Calculated properties

## wurtzite aluminium nitride, oxygen–vacancy defect pair (ON–VAl), charge 0, spin 1, about Cs symmetry, nucleus: Al with 4 N at 1.82 to 1.92 Å, 3.14 Å from the atom with the most spin, mean of 2 alike
HSE06 results
remark: the isotropic part lacks core polarization
isotropic hyperfine parameter a for ²⁷Al: -4.65 MHz
axial hyperfine coupling constant b of ²⁷Al with A∥ = a + 2b: -0.24 MHz

## theta-Al2O3 (C2/m), vacancy of Al, charge -1, spin 1, on the Al site with 4 O at a mean 1.77 Å, about C2h symmetry, nucleus: Al with 4 O at 1.75 to 1.80 Å, 3.12 Å from the atom with the most spin, mean of 4 alike
r2SCAN on HSE06 geometries results
remark: the isotropic part lacks core polarization
isotropic hyperfine parameter a for ²⁷Al: -0.58 MHz
axial hyperfine coupling constant b of ²⁷Al with A∥ = a + 2b: 0.28 MHz